Ba2AuSn (space group P21/m), 197Au Mössbauer spectrum by DFT (r2SCAN) -> electric quadrupole splitting at the gold nucleus 4.40 mm/s, Au-site Vzz 37.9 ×10²¹ V/m², Au quadrupolar asymmetry parameter ηQ 0.77
Ba2AlRuO6 (barium aluminum ruthenium oxide) (space group #166) by r2SCAN + spin-orbit coupling -> magneto-crystalline anisotropy energy density K_MCA -0.17 MJ/m³, E_MAE -0.14 meV per magnetic atom
SrMgAu2Si (space group I-4m2), 197Au Mössbauer spectrum by DFT (r2SCAN) -> electric quadrupole splitting at the gold nucleus 3.12 mm/s, Au-site Vzz 28.8 ×10²¹ V/m², Au quadrupolar asymmetry parameter ηQ 0.35
ordered CsYbAs0.5P0.5 (space group #99) by r2SCAN+rVV10 -> number of 4f electrons per ytterbium atom in filled states 13.8
Cu2GeS3 (copper germanium sulfide) (space group #44), Ge_S defect, site 2b at 0 0.5 0.26 by hybrid DFT (HSE06) (remark: further charges may be stable) -> (0/-1) thermodynamic transition level above the valence band edge 0.59 eV, (0/-1) thermodynamic transition level below the conduction band edge 0.06 eV
Co2Ni5Cu2 intermetallic (space group #12) by r2SCAN + spin-orbit coupling -> magneto-crystalline anisotropy energy density K_MCA 0.63 MJ/m³, E_MAE 0.054 meV per magnetic atom, magnetic anisotropy field HK 1.9 T, magnetic hardness parameter κ 1.07, upper limit of the energy product 136 kJ/m³
pyrochlore Sc2Si2O7 (space group Fd-3m), Zr on Sc's site, in the growth that favours it most by r2SCAN with HSE06 band edges -> defect formation energy at mid-gap -0.21 eV
P6_322 CaTa4O11(10-12) on Fm-3m GeTe(110) by r2SCAN+rVV10 -> separation work 0.83 J/m², interfacial dipole energy -0.55 eV
Sr2HgO2Br2 (space group #12) by DFT (r2SCAN) -> magnitude of CQ(Hg) 648 MHz, highest nuclear quadrupole resonance frequency of mercury 325 MHz
monoclinic AlNbO4 (space group C2/m), Cl on O's site, site 4i at 0.14 0 0.03 by r2SCAN with HSE06 band edges -> (+1/0) thermodynamic transition level below the conduction band edge 0.92 eV
Y2O2Te (space group I4/mmm), N on O's site, in the growth that favours it most by r2SCAN with HSE06 band edges -> defect formation energy at mid-gap 0.54 eV
single-layer WSSe (Se side down)/Bi(01-12) by r2SCAN+rVV10 -> sheet-to-surface distance 3.464 angstrom
NiVSe4 (nickel vanadium selenide) (space group #8) by r2SCAN + spin-orbit coupling -> magneto-crystalline anisotropy energy density K_MCA 0.20 MJ/m³, E_MAE 0.15 meV per magnetic atom
Ca6N3H2 (space group #12) by DFT (r2SCAN) -> net magnetization 0.0 Bohr magnetons per atom
YNb6Cl18 (yttrium niobium chloride) (space group #148) by r2SCAN+rVV10 -> energy above the convex hull 2 meV/atom, atomisation energy per atom 4.54 eV per atom, theoretical density 3.41 g/cc
HfFeRhGa intermetallic (space group #216) by r2SCAN + spin-orbit coupling -> magneto-crystalline anisotropy energy density K_MCA 0.52 MJ/m³, E_MAE 0.19 meV per magnetic atom